Calculated properties

Crystal & Space group & System & Functional & Remark & Surface formation energy [J/m^2] \\
\hline
tetragonal Al3 Mn2 Ni1 & P4/mmm & (110) slab, slab thickness = 5.9 Å & HSE06 & doubtful: it includes the strain energy of another functional's geometry & 1.31 \\
triclinic Ca1 O4 Sb1 & P1̄ & (100) slab, slab thickness = 15.4 Å & MACE-MPA-0 (machine-learned potential) & - & 1.07 \\
orthorhombic Ag2 Al2 Cu1 & Imm2 & (010) slab, slab thickness = 5.6 Å & SCAN+rVV10 & doubtful: it includes the strain energy of another functional's geometry & 1.51 \\
tetragonal germanium phosphide & - & (110) slab, slab thickness = 12.5 Å & HISS & doubtful: it includes the strain energy of another functional's geometry & 0.64 \\
tetragonal Ba4 In1 O1 & I4₁/a & (001) slab, slab thickness = 9.0 Å & r2SCAN & - & 0.35 \\
tetragonal Ge1 La1 Rh1 & I4₁md & (110) slab, slab thickness = 7.6 Å & HISS+SOC & doubtful: it includes the strain energy of another functional's geometry & 1.18 \\
rhombohedral C1 Sn1 Y2 & R3̄m & (112̄0) slab, slab thickness = 5.4 Å & r2SCAN+D3(BJ) & - & 1.54 \\
cubic Br6 K2 V1 & Fm3̄m & (111) slab, slab thickness = 5.9 Å & PET-OMat-S (machine-learned potential) & - & 0.03 \\
orthorhombic Ca1 In4 Zn1 & Cmcm & (110) slab, slab thickness = 13.0 Å & r2SCAN & - & 0.56 \\
cubic SrGeF₆ (strontium hexafluorogermanate) & Fm3̄m & (001) slab, slab thickness = 12.6 Å & N12 & doubtful: it includes the strain energy of another functional's geometry & 0.28 \\
tetragonal Pb3 Se3 Sn1 Te1 & P4mm & (110) slab, slab thickness = 15.7 Å & HSE06 & doubtful: it includes the strain energy of another functional's geometry & 0.16 \\
rhombohedral Fr1 Lu1 S2 & R3̄m & (112̄0) slab, slab thickness = 9.9 Å & PET-MAD-S 1.6 (machine-learned potential) & - & 0.53 \\
tetragonal Mg1 Mn1 P1 & P4/nmm & (100) slab, slab thickness = 9.3 Å & PET-OMat-S (machine-learned potential) & - & 1.19 \\
Ba2O & P4/nmm & (100) surface, 10.1 Å film & MS-PBEl & doubtful: it includes the strain energy of another functional's geometry & 0.21 \\
orthorhombic Mo4 Nb2 W1 & Fmm2 & (100) slab, slab thickness = 7.9 Å & PET-OMAD-S (machine-learned potential) & - & 3.38 \\
cubic Nb1 Rh1 Ru1 Sc1 & F4̄3m & (110) slab, slab thickness = 13.4 Å & r2SCAN & - & 1.78 \\